Computed values

## hafnon (hafnium(IV) silicate), B–Ti defect pair (B_{Si}–Ti_{Hf}), charge state -1, C_2v symmetry
HSE06 at r2SCAN's lattice results
average distance between the defect B atom and 4 neighboring O atoms: 1.498 Å